DFT results

We ran DFT (r2SCAN) on the 4H-SiC/amorphous Al0.6La0.4O1.5 interface (remark: a learned potential made the glass) and found that its ρ (insulator) is 4.469 g/cm³ and its gate dielectric optical permittivity ε_opt is 3.275.
We ran r²SCAN+rVV10 on SrO (100) with a K2S3 (010) overlayer and found that its work of separation W_sep is 0.45 J m-2, its shortest interatomic distance across the interface is 2.69 angstrom and its interfacial dipole energy is -0.41 eV.
When an Au contact to GaSb (110) is calculated with DFT (r2SCAN), the interfacial energy is 0.44 J m-2.
We ran DFT (r2SCAN) on Ti5Si3(10-11)/Si(001) interface with Bi substituted for Si (at a coverage of 1.69 × 10¹⁴ atoms cm⁻²) (remark: another sort of site lies lower; the contact is strongly strained; a lone dopant may differ; an idealized interface; this method failed its lab check) and found that its site energy w.r.t. the main interface site (substitutional, bulk-like Si) is 0.79 eV, its ΔE (substituting for Si in Si atomic layer 7, with respect to the main interfacial site) is 0.73 eV, its E_rel (substitutional, Si atomic layer 3, main interface site = 0) is 0.00 eV, its energy at the substitutional site in the second Si atomic layer relative to the main interface site is 0.23 eV, its E(Si site, 1st atomic layer of Si) − E(main interface site) is 0.13 eV and its E(Si site, 2nd Ti5Si3 atomic layer) − E(main interface site) is 0.39 eV.
When RuAl (110) bonded to Ta3N5 (011) is calculated with r²SCAN+rVV10, the vertical distance across the interface is 1.11 angstrom.
When a TiC contact to Ge (111) is calculated with DFT (r2SCAN), the interfacial energy is 0.55 J m-2.
We ran r²SCAN+rVV10 on Ba2In2O5 (100) with a TaIr3 (100) overlayer and found that its shortest interatomic distance across the interface is 1.82 angstrom and its interfacial dipole energy is -0.91 eV.
When Hf2Pd on AlGaN2(10-10) is calculated with r²SCAN with HSE06 band edges (remark: this method failed its lab check), the Schottky barrier to the conduction band is 1.03 eV and the Schottky barrier to the valence band is 3.15 eV.
We ran hybrid DFT (HSE06) on Ga2AsP (001) [zincblende (100)] on top of BeTe (100), lattice match 2 (remark: not checked against measurements) and found that its valence band offset ΔE_v (positive if lower in the substrate) is -0.34 eV and its conduction band offset ΔE_c (positive if lower in the substrate) is -0.96 eV.
We ran r²SCAN+rVV10 with HSE06 band edges on a HfS2/MgAl2Se4 van der Waals heterostructure and found that its conduction band offset ΔE_c (positive if lower in the bottom layer) is -1.601 eV.
When TiAl3 (101) with a TiGe2 (111) overlayer is calculated with r²SCAN+rVV10, the work of separation W_sep is 3.11 J m-2, the shortest interatomic distance across the interface is 2.45 angstrom and the contact potential difference (CPD) is -0.03 eV.
When ScAlN2 (110) [wurtzite (10-10)] on top of BeF2 (10-10) is calculated with r²SCAN+rVV10 with HSE06 band edges, the valence band offset ΔE_v (positive if lower in the substrate) is 4.86 eV and the conduction band offset ΔE_c (positive if lower in the substrate) is -2.00 eV.
We ran r²SCAN+rVV10 on Fe (110) bonded to rutile-type GeO2 (100) (remark: the interface didn't stay intact; this method failed a lab check: a work of adhesion's change between two substrates) and found that its work of separation W_sep is 1.99 J m-2, its effective work of adhesion min(W_sep, 2γ_metal) is 1.99 J m-2 and its Young–Dupré contact angle is 107 °.
When β-Al0.25Ga1.75O3/β-Al0.75In0.25GaO3 on β-Ga2O3(010) is calculated with a dielectric-dependent hybrid + SOC, the conduction band offset ΔE_c (positive if lower in the first layer) is 0.256 eV, the theoretical E_g(first layer) is 5.240 eV and the theoretical E_g(second layer) is 5.541 eV.
When NiAs2 on 3C-SiC(001) is calculated with r²SCAN with HSE06 band edges (remark: this method failed its lab check), the Schottky barrier to the conduction band is 0.61 eV and the Schottky barrier to the valence band is 1.61 eV.
When BP (111)B on top of cubic GaN (111)A, lattice match 3 is calculated with r²SCAN+rVV10 with HSE06 band edges (remark: not checked against measurements), the valence band offset ΔE_v (positive if lower in the substrate) is 1.73 eV and the conduction band offset ΔE_c (positive if lower in the substrate) is 0.67 eV.